compound & space group & case & method & remark & result \\
\hline
OsIr & P-3m1 & (0001) surface & DFT (r2SCAN) & - & oxygen adsorption energy calculated with the r²SCAN functional 0.93 eV; nitrogen adsorption energy calculated with the r²SCAN functional 0.15 eV; E$_{ads}$(N) − E$_{ads}$(O) (r2SCAN) -0.79 eV \\
Pd2CuAg & R-3m & (0001) surface & DFT (r2SCAN) & - & oxygen adsorption energy calculated with the r²SCAN functional 1.36 eV; E$_{ads}$ of OH (r2SCAN) 0.62 eV; difference in adsorption energy (O minus OH) at the r2SCAN level 0.74 eV \\
Ni$_{3}$RhPt$_{2}$ & P2/m & (001) facet & DFT (r2SCAN) & - & oxygen adsorption energy calculated with the r²SCAN functional 0.97 eV \\
TiPd$_{8}$ & I4/mmm & - & DFT (r2SCAN) & −0.23 eV on another face & oxygen adsorption energy calculated with the r²SCAN functional 0.86 eV \\